Br on O's site in ferroelectric LiNbO3 (R3c) was studied in DFT (r2SCAN), where its QTAIM charge of the Br atom with the defect in the +7 charge state equals 2.11 e, its QTAIM charge of the Br atom with the defect in the +5 charge state equals 1.22 e and its QTAIM charge of the Br atom with the defect in the +1 charge state equals -0.59 e.